When the reaction 5 Mo(C6H6)2(g) + 3 SiCl4(g) + 6 H2(g) → Mo5Si3(s) + 10 C6H6(g) + 12 HCl(g) is calculated with RPBE//rev-vdW-DF2 (remark: this method missed its lab check, putting depositions too far uphill), the electronic reaction energy ΔEr is -3.98 eV, the ΔG at 200 °C with each gas at 1 bar is -10.18 eV, the ΔG at 300 °C with each gas at 1 bar is -11.48 eV and the ΔG at 400 °C with each gas at 1 bar is -12.77 eV.
When the reaction ScCp2Cl(g) + SiCl4(g) + 5/2 H2(g) → ScSi(s) + 5 C2H2(g) + 5 HCl(g) is calculated with r2SCAN+rVV10//rev-vdW-DF2 (remark: this method missed its lab check, putting depositions too far uphill), the electronic reaction energy ΔEr is 17.06 eV, the ΔG at 200 °C with each gas at 1 bar is 12.22 eV, the ΔG at 300 °C with each gas at 1 bar is 11.30 eV and the ΔG at 400 °C with each gas at 1 bar is 10.38 eV.
When the reaction Ti(C6H6)2(g) + SiH4(g) → TiSi(s) + 2 C6H6(g) + 2 H2(g) is calculated with rev-vdW-DF2 (remark: this method missed its lab check, putting depositions too far uphill), the electronic reaction energy ΔEr is -1.64 eV, the ΔG at 200 °C with each gas at 1 bar is -2.78 eV, the ΔG at 300 °C with each gas at 1 bar is -3.01 eV and the ΔG at 400 °C with each gas at 1 bar is -3.24 eV.
When W(CO)6(g) + 6 CH3OH(g) → W(s) + 12 HCHO(g) is calculated with r2SCAN+rVV10//rev-vdW-DF2 (remark: this method missed its lab check, putting depositions too far uphill), the electronic reaction energy ΔEr is 10.31 eV, the ΔG at 200 °C with each gas at 1 bar is 6.00 eV, the ΔG at 300 °C with each gas at 1 bar is 5.30 eV and the ΔG at 400 °C with each gas at 1 bar is 4.60 eV.